At the PET-OMat-S (machine-learned potential) level, MgPbSSe (space group R3m, #160) shows a single-crystal elastic constant C44 of 35.08 GPa, a ν_VRH of 0.276, a longitudinal wave speed cL in a polycrystal of 3.984 km/s, a polycrystalline shear wave velocity of 2.216 km/s and a θD from the mean sound velocity of 255.3 K.